Calculated properties

| Formula | Symmetry | System | Method | Remark | Result |
|---|---|---|---|---|---|
| ordered InCl0.6I0.4 (100) | C2/m | film 6.3 angstroms in thickness | DFT-r2SCAN | - | valence band maximum below the vacuum level 5.05 eV |
| palladium nickel germanide (PdNiGe) | P-62m | (10-10) surface, film 16.1 angstroms in thickness | DFT-PBEsol | - | electronic density of states near the Fermi level (within about 0.2 eV) 0.361 states/eV per atom |
| A15 W3Si | - | silicon-site germanium, 25% Ge doping | v2-sregTM | - | electronic density of states near the Fermi level (within about 0.4 eV) 0.431 states/eV per atom |
| Mo3CrC2N2 (11-20) | P3m1 | film 7.0 angstroms in thickness | DFT-r2SCAN | doubtful | surface energy σ 2.92 J/m2 |
| OsO2Cl2 | - | neutral chlorine antisite on the osmium site in a sheet, 20 atoms/cell | r2SCAN+SOC | doubtful | electronic density of states near the Fermi level (within about 0.4 eV) 0.447 states/eV per atom |
| MnGaGe | P4/nmm | Sc substituting for Ge, 1 in 8 | PBEsol+DMFT | - | largest local d moment surviving at long times in the paramagnet 2.665 μB; largest instantaneous d-electron local moment 3.067 μB |
| CuYSrSeTe2 | Cmcm | copper-site nickel, site fraction 1/6 | BEEF-vdW | doubtful: it includes the strain energy of another functional's geometry | substitution energy 0.62 eV |
| ZnGeAs2 | Ama2 | - | DFT-PBEsol | - | electronic density of states near the Fermi level (within about 0.4 eV) 0.120 states/eV per atom |
| cadmium mercury zinc sulfide (Cd4HgZnS6) | P3m1 | neutral vacancy on the cadmium sublattice (site 4 of 4), 36 atoms/cell | DFT-HSE06 | - | calculated largest gap near E_F 1.546 eV; calculated highest occupied to lowest unoccupied eigenvalue gap 0.000 eV |
| Zr12InAl3 | P4/mmm | neutral Al interstitial, 32-atom cell | DFT-PBEsol | - | electronic density of states near the Fermi level (within about 0.4 eV) 0.871 states/eV per atom |
| CoSb2O3Br2 | P-1 | sheet, 1 layer | HISS | not the ground state | valence band maximum below the vacuum level 7.32 eV |
| intermetallic Ta5Pt (010) | Cmmm | film 20.2 angstroms in thickness | r2SCAN+D3(BJ)-ATM | - | electronic density of states near the Fermi level (within about 0.2 eV) 0.880 states/eV per atom |
| Hf4Ti3C2N5 | R3m | Bi substituting for Hf (site 2 of 4), 25% Bi | DFT-r2SCAN | - | electronic density of states near the Fermi level (within about 0.4 eV) 0.245 states/eV per atom |
| Si6CGe5 | Pm | neutral vacancy on the silicon sublattice (site 2 of 6), 24 atoms/cell | DFT-HSE06 | - | electronic density of states near the Fermi level (within about 0.4 eV) 0.129 states/eV per atom |
| Pd6Zn2B | Fm-3m | (111) surface, 18.3 Å film | PET-MAD-S 1.6 (machine-learned potential) | - | surface energy σ 1.40 J/m2 |
| Zr5CSb3 | P63/mcm | neutral Zr vacancy (17-fold site), 36-atom cell | DFT-r2SCAN | - | electronic density of states near the Fermi level (within about 0.4 eV) 0.455 states/eV per atom |